The reaction O-SiHMe(OEt)* + O3 → O-SiMe(OEt)(OOOH)* (oxidant's insertion; following O-H* + SiHMe(OEt)2 → O-SiHMe(OEt)* + EtOH; the grafted Si is bonded to one O of the surface) on SiO2(101) surface (α-cristobalite) bearing 4.9 OH/nm² as single silanols (1.63 nm² slab cell) was studied in transition-state theory on r2SCAN+rVV10 (remark: not checked against measurements; one determinant describes ozone poorly), where its log10 of the rate constant of crossing the barrier in s⁻¹ (from the adsorbed state, 300 °C) equals 9.8 and its log10 of the rate constant of crossing the barrier in s⁻¹ (from the adsorbed state, 400 °C) equals 10.1. Hf0.5Zr0.5O2 in the polar orthorhombic phase (space group Pca2_1, No. 29) with uncompensated V_O on 3.12% of O sites (biaxially strained (+2%) (111) film, single Hf16Zr16O62 SQS, coherent polarization reversal by exchange of the polar and nonpolar spacer layers) was studied in DFT (LDA) (remark: not checked against measurements), where its energy of the reversed state relative to the start, with the dopants left in place equals 10.8 meV per formula unit and its spontaneous polarization (half the charge switched along c) equals 53.1 μC/cm². Within LAK with a full core hole on r2SCAN geometries, an O atom (neighbours Zn at 1.92 Å (which has 4 O), Zn at 1.97 Å (4 O), Zn at 2.03 Å (3 O), Zn at 2.04 Å (4 O); 3.44 Å from the defect) at an O vacancy (charge 0; the missing O was bonded to 4 Zn; nearest metals Zn at 1.6 Å, Zn at 1.9 Å, Zn at 1.9 Å, Zn at 3.0 Å and In at 3.6 Å) in amorphous In-Ga-Zn oxide (In:Ga:Zn = 1:1:4) (remark: such values missed their lab check; a learned potential made the glass) is found to have a shift of the onset of the O K-edge absorption (relative to the same atom without the defect) of -0.22 eV and a shift of the centroid of the O K-edge absorption (relative to the same atom without the defect) of -0.32 eV. Pb substituting for Ga in GaN (charge 0, spin 1/2, about C3v symmetry, nucleus: Ga with 4 N at 1.92 to 1.95 Å, 1.92 Å from the atom with the most spin, mean of 3 alike) was studied in PBEsol on HSE06 geometries (remark: the isotropic part lacks core polarization), where its isotropic ⁶⁹Ga hyperfine coupling a equals -14.5 MHz and its axial ⁶⁹Ga hyperfine coupling b (A∥ = a + 2b) equals 0.82 MHz. Within DFT-r2SCAN, Sn in I41/amd, #141 (β-Sn structure, uniaxial tension along [001], other stress components relaxed) (remark: not checked against measurements; approximate; only a few wavevectors were tested) is found to have a true stress at the first instability (an elastic one) of 2.22 GPa and an engineering tensile strain at the first instability of 4.0 %. Within r2SCAN+rVV10, an Al monomer on Fe(100) (remark: this method missed its lab check on metal adatoms) is found to have an adsorption energy from the free atom (negative if bound) of -4.001 eV. Within r2SCAN ΔSCF, a defect pair of Sc substituting for Zr and Nb substituting for Zr in monoclinic ZrO2 (charge 0, atom: Nb with 7 O at 1.88 to 2.31 Å, part of the defect) (remark: such values missed their lab check, which had only other elements) is found to have a core-level Nb 3d binding-energy shift (relative to Nb on Zr's site at charge +1) of -0.24 eV, an initial-state part of the Nb 3d shift (relative to Nb on Zr's site at charge +1) of -0.27 eV and a final-state (screening) part of the Nb 3d shift (relative to Nb on Zr's site at charge +1) of 0.03 eV. Zn2SnO4 (P4122) doped to 1.5×10²¹ cm⁻³ with W on the Zn sublattice (6.25% of sites) (periodic array of neutral dopants, site beside 6 O, at the undoped r2SCAN lattice, second-lowest competing form, site symmetry 2) was studied in DFT-r2SCAN (remark: not checked against measurements), where its energy relative to the preferred form with site symmetry 2 equals 1.25 eV, its mean nearest-neighbor distance of W equals 2.058 Å, its shortest nearest-neighbor distance of W equals 1.995 Å, its longest nearest-neighbor distance of W equals 2.134 Å and its displacement of W from the lattice site equals 0.05 Å. O diffusion in bulk Mo was studied in rev-vdW-DF2 (remark: the same calculation in r2SCAN missed its lab check), where its energy of the substitutional O above the most stable state of O there equals 0.27 eV and its energy of the interstitial O above the most stable state of O there equals 0.00 eV. As substituting for Zn in MgZn7Se8 in F-43m, #216 (ordered alloy, Wyckoff position 4b, coordinated by 4 Se at an average distance of 2.47 Å) was studied in DFT-HSE06 (remark: a charge may not be stable), where its highest stable charge equals 2 e. Within r2SCAN+rVV10//rev-vdW-DF2, the reaction Ni(CH2CHCH2)2(g) → Ni(s) + 7/2 C(s) + 5/2 CH4(g) (remark: this method missed its lab check, putting depositions too far uphill) is found to have an electronic reaction energy of -4.01 eV, a reaction free energy with each gas at 1 bar (200 °C) of -4.77 eV, a reaction free energy with each gas at 1 bar (300 °C) of -4.92 eV and a reaction free energy with each gas at 1 bar (400 °C) of -5.06 eV. A C atom (bonded to 3 H and C; one of 4 alike) of intact adsorbed Hf(NEtMe)4 on bare AlN(10-10) surface (adsorbed at a surface density of 0.59 × 10¹⁴ per cm²) was studied in r2SCAN ΔSCF on r2SCAN+rVV10 geometries (remark: not checked against measurements; partly dissociated, with a bond stretched by over 18%; at best metastable, as a reacted form is lower), where its core-level C 1s binding-energy shift (relative to C bonded to 3 H and C in gaseous Hf(NEtMe)4) equals -0.22 eV, its initial-state part of the C 1s shift (relative to C bonded to 3 H and C in gaseous Hf(NEtMe)4) equals 0.87 eV and its final-state (screening) part of the C 1s shift (relative to C bonded to 3 H and C in gaseous Hf(NEtMe)4) equals -1.09 eV. Within HSE06 on r2SCAN geometries, an extra Ni atom in amorphous SnO2 (Fermi level at mid-gap) (remark: not checked against measurements; a learned potential made the glass) is found to have a most stable charge state of 3 e. Within DFT-r2SCAN, an O atom (bonded to 3 In and 1 Zn at 1.96 to 2.22 Å) in amorphous In-Ga-Zn-O (In:Ga:Zn = 5:1:6) (melt-quench model no. 7, without defects) (remark: such values missed their lab check; a learned potential made the glass) is found to have a quadrupole coupling C_Q of ¹⁷O of 3.52 MHz and a field-gradient asymmetry η of 0.48. a Ru(CO)4 adsorbate on Al-terminated RuAl(100) bearing 13.0 H atoms nm⁻² (simulation cell of 1.07 nm² in the surface plane) was studied in RPBE//rev-vdW-DF2 (remark: the same calculation in rev-vdW-DF2 missed its lab check on clean surfaces; the layer rearranges into a higher form than its reference, and a lower one may exist; it may split as it lands), where its adsorption energy (negative if bound) equals -1.38 eV and its change in adsorption energy from the clean surface (positive if weaker) equals 0.59 eV. Within r2SCAN+rVV10//rev-vdW-DF2, CH3CHCHC adsorbed on Si-terminated hexagonal MoSi2(10-11) (remark: the same calculation in rev-vdW-DF2 missed its lab check) is found to have a formation energy (against CH4(g) and H2(g)) of 3.94 eV. Within r2SCAN molecular dynamics, a primary knock-on carbon atom in SiC in F-43m, #216 (single 35.7 eV recoil along [-0.2 -1 -0.57] in a 184-atom cell at 0 K, 4-fold Si coordination, launched 29° from the vector to a bonded neighbour, initial line of flight passing 0.9 Å from the Si atom 1.6 Å ahead) is found to have a potential energy over the perfect crystal's (at 2.35 fs) of 5.10 eV, a potential energy over the perfect crystal's (at 3.31 fs) of 10.34 eV, a potential energy over the perfect crystal's (at 4.84 fs) of 16.08 eV, a potential energy over the perfect crystal's (at 7.31 fs) of 10.51 eV, a potential energy over the perfect crystal's (at 10.6 fs) of 12.46 eV and a potential energy over the perfect crystal's (at 16.37 fs) of 22.01 eV. An O atom (bonded to 3 Al at 1.75 to 1.99 Å; 2.7 Å from the defect's centre; 1.3 Å into the amorphous Al2O3 from the interface) at an O vacancy with added H (charge +1; 0.9 Å into the amorphous Al2O3 from the interface) in a stack of a-Al2O3/(-201) β-Ga2O3 heterostructure was studied in r2SCAN ΔSCF on HSE06 geometries (remark: atoms' shifts narrowly missed their lab check; one small model of the interface; the glass has partly ordered; includes this model's interface dipole), where its core-level O 1s binding-energy shift (relative to the mean line inside the β-Ga2O3 without the defect) equals 0.65 eV. Within DFT-PBEsol, the band of the antisymmetric N-C stretch of CH3 bonded to N (mixed with the rock of CH3 bonded to N; one mode per cell) at the reacting site after the step SiMe3(NMe2) → SiMe3* + NMe2* on bare (-111) surface of monoclinic HfO2 (lateral cell size 1.3 nm²) (remark: not checked against measurements; the product may have lower forms) is found to have an infrared intensity (per cell, field normal to the surface) of 0.3 km/mol. Adsorbed atomic Br on the (0001) surface of Ru in P63/mmc (unreconstructed, with the A step (close-packed, with a square microfacet), on the vicinal (01-19) surface with terraces 10.5 Å wide on average, between A and B steps in turn, one Br per 8.1 Å of step, with Br at the step, bonded to 2 Ru of the step's edge) was studied in DFT-PBEsol, where its height above the unrelaxed step edge equals 1.72 Å, its offset from the unrelaxed step edge towards the lower terrace equals 0.96 Å and its shortest Br-Ru distance equals 2.48 Å. Within LDA on PBEsol geometries, antisite mixing between the sublattices of OsAl in Pm-3m, #221 (degree of long-range order 0.00 on a scale from 0 (random) to 1 (ordered), ferromagnetic initial guess) (remark: run without spin, though such a defect may be magnetic; the lattice partly rebuilt itself on relaxing; a cell changed shape, which a film might not allow; relaxed without spin) is found to have a density of states at the Fermi level of 0.59 states/(eV atom) and an energy above the perfect crystal of 0.239 eV/atom. Sc substituting for Si in Si2CN4 in Aea2, #41 was studied in DFT-r2SCAN, where its distance from the Sc atom to its nearest neighbour, N (charge 0) equals 2.01 Å, its displacement of the Sc atom from the lattice site (charge 0) equals 0.30 Å, its distance from the Sc atom to its nearest neighbour, N (charge -1) equals 2.03 Å and its displacement of the Sc atom from the lattice site (charge -1) equals 0.35 Å. the etch reaction of Ge(OH)3-GeH3 with N(CH3)4⁺/OH⁻ (germanium cluster model, Ge-Ge bond breaking, aqueous) (3 additional explicit water molecules, 1 M preassociated etchant, associative pathway) was studied in ωB97M-V/SMD//B3LYP-D4 (remark: this method missed its lab check), where its electronic energy of the reactant complex relative to the separated reactants equals -71.5 kJ/mol, its electronic energy of the first transition state relative to the separated reactants (Ge-O forms) equals -43.6 kJ/mol, its electronic energy of the first intermediate relative to the separated reactants (adduct) equals -70.1 kJ/mol, its electronic energy of the second transition state relative to the separated reactants (Ge-Ge breaks) equals -18.8 kJ/mol, its electronic energy of the second intermediate relative to the separated reactants (with the bond broken and a new group on the center) equals -20.6 kJ/mol and its electronic energy of the third transition state relative to the separated reactants (H transfer) equals 10.9 kJ/mol. Within ωB97M-V/SMD//B3LYP-D4, the oxidative attack of aqueous HO2⁻ on the Ge–Si bond of the GeH(OH)2–SiH3 cluster model of SiGe (3 extra explicit H2O, [etchant] = 1 M, multistep oxidation pathway) (remark: this method missed its lab check; ωB97M-V's barriers for Ge and SiGe are far above those from measured etch rates) is found to have a gas-phase electronic part of the Gibbs energy barrier at 25 °C of 51.9 kJ/mol, a continuum solvation part of the Gibbs energy barrier at 25 °C of -10.1 kJ/mol, a zero-point part of the Gibbs energy barrier at 25 °C of -0.6 kJ/mol, a thermal enthalpy part of the Gibbs energy barrier at 25 °C of -1.9 kJ/mol and an entropic (-TΔS) part of the Gibbs energy barrier at 25 °C of 6.3 kJ/mol.